Computed values

- Hg2Zn5Se5 in Pm: r2SCAN+rVV10 density 6.56 g/cm^3, ΔE vs. competing phases 38 meV/atom, cohesive energy per atom 2.60 eV atom⁻¹, Fermi-level density of states 0.02 per eV per atom
- Os2Ir3 in R-3m: revTPSS density 22.75 g/cm^3, Fermi-level density of states 0.79 per eV per atom